r2SCAN+U run on K2CuMoF6 (space group #164) finished: largest atom-resolved magnetic moment = 1.72 μB, magnetisation μ0M = 0.00 T, energy gain of the FM state over the most stable alternative spin configuration = -5 meV per magnetic atom
r2SCAN+rVV10 run on Zr2CCl2 (space group P-3m1), no spin finished: formation enthalpy = -1.79 eV/atom
r2SCAN+U run on Ba4CrF10 (space group #2) (remark: the magnetic order is undecided) finished: largest atom-resolved magnetic moment = 3.04 μB, magnetisation μ0M = 0.18 T, energy gain of the FM state over the most stable alternative spin configuration = -0.1 meV per magnetic atom
r²SCAN run on half-Heusler LaPdBi finished: energy released on N2 uptake = 0.80 eV per molecule, N2 uptake by weight in the first reaction step = 2.3 %